Computed values

Nd-Bi compound Nd₅Bi₃ (P6₃/mcm, no. 193) by r2SCAN+rVV10 → formation energy -0.97 eV/atom
Rh-Pt-Al compound RhPt₃Al₄ (R3, no. 146) by r2SCAN → density of states at the Fermi level with spin-orbit coupling 0.43 per eV per atom, cohesive energy with SOC 5.43 eV/atom
MnTiO4 (I-4m2) by r2SCAN+U → B0 192 GPa
ordered Ca₂In₀.₅Ga₀.₅ (C2/c, no. 15) by r2SCAN → Ca 3d PDOS at EF (states/eV/Ca atom) 0.31, In 5s PDOS at EF (states/eV/In atom) 0.008, In 5p PDOS at EF (states/eV/In atom) 0.63, Ga 4s PDOS at EF (states/eV/Ga atom) 0.040, Ga 4p PDOS at EF (states/eV/Ga atom) 0.88
BaSc2P2 (P-3m1) by r2SCAN+rVV10 → Ba 5d PDOS at EF (states/eV/Ba atom) 0.74, Sc 3d PDOS at EF (states/eV/Sc atom) 0.80, P 3p PDOS at EF (states/eV/P atom) 0.034
sodium magnesium neptunium bromide NaMgNpBr₆ (P3̄1c, no. 163) by r2SCAN+U → mean atoms-in-molecules (AIM) charge on Na 0.89 e, mean atoms-in-molecules (AIM) charge on Mg 1.72 e, mean atoms-in-molecules (AIM) charge on Np 2.01 e, mean atoms-in-molecules (AIM) charge on Br -0.77 e
Nb-V-Ir compound Nb₂VIr (Ama2, no. 40) by r2SCAN → ωp 3.90 eV, r.m.s. Fermi speed 4.12 ×10⁵ m/s, resistivity–mean free path product (ρλ) 14.1 ×10⁻¹⁶ Ω m², minimum plasma frequency 3.85 eV, maximum plasma frequency 3.99 eV, ρλ product along the best axis 13.6 ×10⁻¹⁶ Ω m²
rubidium mercury fluoride RbHg₃F₇ (C2/m, no. 12) by r2SCAN → hole eff. mass (b direction) 2.8 mₑ, effective mass of holes at 13° to the ab-plane normal 3.3 mₑ, hole effective mass at 13 degrees from the crystallographic a direction 7.2 mₑ
potassium cerium magnesium bromide KCeMgBr₆ (P3̄1c, no. 163) by r2SCAN+U → magnetic moment on the cerium atom 1.01 μ_B
Ni-Cu-Au compound NiCuAu₂ (Cmmm, no. 65) by r2SCAN → mean atoms-in-molecules (AIM) charge on Ni 0.31 e, mean atoms-in-molecules (AIM) charge on Cu 0.39 e, mean atoms-in-molecules (AIM) charge on Au -0.35 e
Fr₃PuO₄(OH)₂·3H₂O (C2/c, no. 15) by r2SCAN+U → computed direct band gap 2.74 eV, computed Eg^SOC 2.11 eV
yttrium magnesium platinum silicide Y₃Mg₃PtSi₂ (P6̄2m, no. 189) by r2SCAN → principal EFG component Vzz at the Si site -1.48 ×10²¹ V/m², η of the EFG at Si 0.00